We ran DFT (r2SCAN) on Zr2Co2Pd in P4/mbm and found that its real part ε1 of the complex permittivity for 633 nm light is 1.7 and its imaginary part of the dielectric constant at a wavelength of 633 nm is 30.
We ran hybrid DFT (HSE06) on Sm2FeN3 in Immm (remark: 4f levels left out) and found that its computed smallest direct band-gap energy Eg,dir is 1.18 eV.
We ran DFT (r2SCAN) on TaNbPd4 in Pmmm and found that its unscreened Drude plasma energy is 5.61 eV, its lowest principal unscreened plasma frequency is 4.00 eV, its lowest plasmon energy is 10.64 eV, its solar-weighted absorptance of an optically thick sample is 42 %, its luminous transmittance T_lum for a 10 nm thin film is 21 % and its spectral width of the hyperbolic regime is 0.00 eV.
When K2Pt(CN)4Cl2 in P21/c is calculated with DFT (r2SCAN), the c-axis hole effective mass is 2.2 m_e and the hole effective mass along the b axis is 3.1 m_e.
When KNaPtF6 in P312 is calculated with DFT (r2SCAN), the zz component of the K electric-field-gradient tensor in its principal axis system is -0.98 ×10²¹ V/m², the asymmetry parameter η of the K EFG tensor is 0.00, the magnitude of the K quadrupole coupling constant is 1.43 MHz, the highest nuclear quadrupole resonance frequency of potassium is 0.715 MHz, the zz component of the Na electric-field-gradient tensor in its principal axis system is 0.75 ×10²¹ V/m² and the asymmetry parameter η of the Na EFG tensor is 0.00.
We ran r2SCAN+rVV10 shifted to the HSE06 gap on C12H16Br2CuN8 in C2/c and found that its long-wavelength refractive index is 1.72, its ε∞ is 2.95, its refractive index at a wavelength of 589 nm is 1.74, its long-wavelength Δn is 0.069, its birefringence Δn at 589 nm is 0.071 and its constringence is 40.
When IrPd2Zn5 in I4/mmm is calculated with DFT (r2SCAN), the real part ε1 of the complex permittivity for 633 nm light is -9.9 and the imaginary part of the dielectric constant at a wavelength of 633 nm is 15.
We ran DFT (r2SCAN) on La3CuO2Se3 in Pnma and found that its La 5d electron count per atom (filled states) is 1.3, its band center ε_5d − E_VBM of occupied La states is -3.51 eV, its La 4f electron count per atom (filled states) is 0.2, its band center ε_4f − E_VBM of occupied La states is -2.69 eV, its Cu 3d electron count per atom (filled states) is 9.7 and its band center ε_3d − E_VBM of occupied Cu states is -2.02 eV.
When ZrTaW4 in F-43m is calculated with DFT (r2SCAN), the volume is 18 Å3/atom.
We ran DFT (r2SCAN) on SrNiSn3 in I4mm and found that its ε″ (interband, 3 eV) is 13 and its ε″ (interband, 5 eV) is 6.3.
We ran DFT (r2SCAN) on Ti4Pd3Cu4 in Immm and found that its G-modulus is 46.9 GPa, its tensile modulus is 128 GPa, its Poisson's ratio ν is 0.37, its density is 8.17 g cm⁻³, its bulk modulus of elasticity is 157 GPa and its universal anisotropy index A^U is 5.5.
We ran DFT (r2SCAN) on HfZrFeCo in F-43m and found that its bulk modulus B0 is 145 GPa.
When Rb3MgCd2Br9 in P-3m1 is calculated with r2SCAN+rVV10, the energy separation between the two highest valence bands is 0.00 eV.
When K2NpI6 in R-3 is calculated with hybrid DFT (HSE06), the computed smallest direct band-gap energy Eg,dir is 2.40 eV.
When K3ScSb2 in Ibam is calculated with r2SCAN+rVV10, the E_f is -0.8 eV per atom.
When Li2TlAsBr6 in R-3 is calculated with r2SCAN+rVV10 shifted to the HSE06 gap, the lowest photon energy with direct absorption coefficient α_dir ≥ 1 μm⁻¹ is 3.09 eV, the computed energy difference ΔE (absorption onset minus band gap) is 0.13 eV, the lowest photon energy with direct absorption coefficient α_dir ≥ 10 μm⁻¹ is 3.41 eV, the α_direct at λ = 589 nm is 0.00 per μm and the maximum theoretical PV efficiency for a 0.5-micrometer-thick absorber (direct absorption only) is 3.3 %.
We ran DFT (r2SCAN) on Ba2CuGa7 in P4mm and found that its resistivity × MFP, worst axis is 39.0 ×10⁻¹⁶ Ω m².
We ran DFT (r2SCAN) on Ti2Ni2Sn in Cmmm and found that its C_abs/V of a small sphere in water (400–700 nm) is 12 μm²/μm³ and its C_abs/V of a small sphere in water (700–1350 nm) is 4.8 μm²/μm³.
We ran r2SCAN+U on Rb6ZnCoO5 in Cm and found that its magnitude of the Co quadrupole coupling constant is 50.7 MHz and its highest nuclear quadrupole resonance frequency of cobalt is 10.4 MHz.
When NiCu in Cm is calculated with r2SCAN + spin-orbit coupling, the magnetic anisotropy constant K is 0.77 MJ/m³ and the magnetocrystalline energy is 0.11 meV per magnetic atom.
We ran DFT (r2SCAN) on ScMn4P2 in P42/mnm and found that its computed VBM–CBM gap is 0.0 eV.
When BaAgF4 in C2/c is calculated with DFT (r2SCAN), the Ag 4d electron count per atom (filled states) is 9.3, the band center ε_4d − E_VBM of occupied Ag states is -2.80 eV, the Ba 5p electron count per atom (filled states) is 5.9, the band center ε_5p − E_VBM of occupied Ba states is -10.37 eV, the F 2p electron count per atom (filled states) is 5.7 and the band center ε_2p − E_VBM of occupied F states is -3.06 eV.
We ran DFT (r2SCAN) on CsErP2O7 in P21/c and found that its effective mass of electrons in the [10−1] direction is 0.48 m_e, its conduction-band effective mass along b is 0.50 m_e and its electron effective mass at 6° from [101] is 0.54 m_e.
When C12H6N4O2S2 in P21/c is calculated with r2SCAN+rVV10, the energy separation between the two highest valence bands is 0.00 eV.